With r²SCAN+rVV10, we obtain for Sb–Se glass (48 at.% Sb and 52 at.% Se) (remark: a learned potential made the glass; its conductivities tend to be high) a Cahill-Pohl minimum thermal conductivity at 300 K of 0.27 W/(m K), a Cahill-Pohl minimum thermal conductivity at high temperature of 0.27 W/(m K), a longitudinal speed of sound of 2.28 km/s and a transverse speed of sound of 1.24 km/s. With r²SCAN+rVV10, we obtain for As–Te–Se glass (5 at.% As, 28 at.% Te and 67 at.% Se) (remark: a learned potential made the glass; its conductivities tend to be high) a Cahill-Pohl minimum thermal conductivity at 300 K of 0.23 W/(m K), a Cahill-Pohl minimum thermal conductivity at high temperature of 0.23 W/(m K), a longitudinal speed of sound of 2.06 km/s and a transverse speed of sound of 1.08 km/s.